Simulation summary

crystal	system	theory	remark	result
reaction Rh(cod)(Cp)* → Rh(cyclo[CCHCHCHCH])(cod)* + H* on Rh(211) precovered with 7.3 CO per nm²	1.78 nm² cell, cod: 1,5-cyclooctadiene	optB88-vdW//rev-vdW-DF2	the same calculation in rev-vdW-DF2 missed its lab check on clean surfaces' barriers; an adsorbate's ring lies on the surface, and has nearly left its metal	activation energy from the adsorbed reactant 1.28 eV
reaction Ni(iPr-dad)2* → Ni(CH3CH(CH3)NCHCHNC(CH3)CH3)(iPr-dad)* + H* on Ni/Si-terminated NiSi(111) precovered with 1.3 N(CH3)2 per nm²	1.54 nm² cell, iPr-dad: 1,4-diisopropyl-1,4-diazabutadiene	optB88-vdW//rev-vdW-DF2	the same calculation in rev-vdW-DF2 missed its lab check on clean surfaces' barriers	activation energy from the adsorbed reactant 0.92 eV; change in transition-state energy from the clean surface, with both energies relative to the gas 0.47 eV
the reaction Al(CH3)* → Al* + CH3* on Al-terminated D023-ZrAl3(110)	-	r2SCAN+rVV10//rev-vdW-DF2	the same calculation in rev-vdW-DF2 missed its lab check	activation energy from the adsorbed reactant 0.90 eV
the reaction H2O* → OH* + H* on Mo(321) precovered with 10.8 F per nm²	1.11 nm² cell	optB88-vdW//rev-vdW-DF2	the same calculation in rev-vdW-DF2 missed its lab check on clean surfaces' barriers; the barrier may be too high, as the path starts above the reactants' lowest state; the layer rearranges into a higher form than its reference, and a lower one may exist	activation energy from the adsorbed reactant 0.85 eV; transition-state energy relative to the separately adsorbed products 1.61 eV; ETS relative to the gas-phase reactant 0.36 eV
reaction Ru(C6H6)(tmm)* → Ru(cyclo[CCHCHCHCHCH])(tmm)* + H* on Ru(0001) precovered with 10.1 O per nm²	1.59 nm² cell, tmm: trimethylenemethane	r2SCAN+rVV10//rev-vdW-DF2	the same calculation in rev-vdW-DF2 missed its lab check on clean surfaces' barriers	activation energy from the adsorbed reactant 1.00 eV; change in transition-state energy from the clean surface, with both energies relative to the gas 1.02 eV
N(CH3)2(ads) → CH3NCH2(ads) + H(ads) on RuAl(110) with mixed Al/Ru termination	-	r2SCAN+rVV10//rev-vdW-DF2	the same calculation in rev-vdW-DF2 missed its lab check; the slab's lower magnetic state isn't used	activation energy from the adsorbed reactant 0.25 eV
elementary step CHCHCHCHC* → CCHCHCHC* + H* on the Al/Cu-terminated θ-CuAl2(101) surface	-	optB88-vdW//rev-vdW-DF2	the same calculation in rev-vdW-DF2 missed its lab check; the surface itself rearranges	activation energy from the adsorbed reactant 1.31 eV
reaction Ir(acac)(CO)* → Ir(acac)* + CO* on Si-terminated IrSi(011) (axes b < a < c)	acac: acetylacetonate	rev-vdW-DF2	this method missed its lab check	activation energy from the adsorbed reactant 1.48 eV
RuCl4* dissociating into RuCl3* and Cl* on Ru/Si-terminated RuSi (CsCl type) (110) precovered with 16.5 Ru per square nanometre	0.97 nm² cell	RPBE//rev-vdW-DF2	the program warned about an electronic state; an adsorbed state may be short-lived; it may split as it lands	activation energy from the adsorbed reactant 0.05 eV
reaction cyclo[C(CH2CH3)CH2CH2CHCH]* → EtCpH* + H* on Ir(100)	EtCpH: 1-ethylcyclopentadiene	rev-vdW-DF2	this method missed its lab check	activation energy from the adsorbed reactant 0.09 eV
elementary step AlH(CH3)2* → Al(CH3)2* + H* on NiAl(110) (Al/Ni termination, CH2CHCH2 precoverage 3.2 nm⁻²)	0.94 nm² cell	RPBE//rev-vdW-DF2	-	activation energy from the adsorbed reactant 0.26 eV; ETS relative to the gas-phase reactant -0.19 eV; change in transition-state energy from the clean surface, with both energies relative to the gas 0.82 eV
the reaction cyclo[C(CH3)CH2CH2CH2CH]* → cyclo[C(CH3)CH2CH2CHCH]* + H* on Si-terminated HfSi(210) (axes b < c < a)	-	rev-vdW-DF2	this method missed its lab check	activation energy from the adsorbed reactant 0.90 eV; ETS relative to the gas-phase reactant -0.04 eV
reaction iPr-dad* → CH3CH(CH3)NCHCNCH(CH3)CH3* + H* on Co/Si-terminated CoSi2(110)	iPr-dad: 1,4-diisopropyl-1,4-diazabutadiene	r2SCAN+rVV10//rev-vdW-DF2	the same calculation in rev-vdW-DF2 missed its lab check	activation energy from the adsorbed reactant 0.60 eV; ETS relative to the gas-phase reactant -2.52 eV
elementary step Al(CH2CHCH2)(CH3)* + * → Al(CH2CHCH2)* + CH3* on Al-terminated Ni2Al3(10-11)	-	r2SCAN+rVV10//rev-vdW-DF2	the same calculation in rev-vdW-DF2 missed its lab check; the barrier may be too low, as DFT didn't follow the whole path	activation energy from the adsorbed reactant 0.85 eV
the reaction SiIOH* → SiOH* + I* on Si-terminated Mo5Si3(110)	-	rev-vdW-DF2	this method missed its lab check	activation energy from the adsorbed reactant 0.29 eV
the reaction Ti(cyclo[CCHCHCHCH])Cl3* → TiCl3* + cyclo[CCHCHCHCH]* on Si/Ti-terminated C54-TiSi2(131) (axes a < b < c)	-	optB88-vdW//rev-vdW-DF2	the same calculation in rev-vdW-DF2 missed its lab check; an adsorbate's ring lies on the surface, and has nearly left its metal; close to its periodic image, so may depend on the cell's size; the saddle has no imaginary mode on a rigid slab; the barrier may be too low, as DFT didn't follow the whole path; the saddle is mainly another motion than the bond's breaking	activation energy from the adsorbed reactant 1.11 eV